First-principles data

crystal; symmetry; case; theory; remark; result
orthorhombic B3 K1 O9 Sr4; #40; p-type conduction; HSE06 with spin–orbit coupling; The holes are so heavy that they may hop rather than move in bands, which the calculation assumes; "highest power factor over relaxation time (300 K) 4.2 ×10¹⁰ W/(m K² s); highest power factor over relaxation time (600 K) 3.5 ×10¹⁰ W/(m K² s); highest power factor over relaxation time (900 K) 2.9 ×10¹⁰ W/(m K² s)"
rhombohedral cadmium sulphide (CdS); #160; -; r2SCAN with spin–orbit coupling; -; undoped conductivity over relaxation time (900 K) 0.00028 ×10¹⁸ per Ω m s